Calculated properties

BiRbCs2 [P63/mmc, hexagonal] | r²SCAN+rVV10 shifted to the HSE06 gap | refractive index at long wavelengths: 2.75 | electronic permittivity: 7.57 | refractive index at 589 nm: 2.00 | birefringence at long wavelengths: 0.124 | birefringence at 589 nm: 0.939 | onset of direct absorption at 1 per μm: 0.73 eV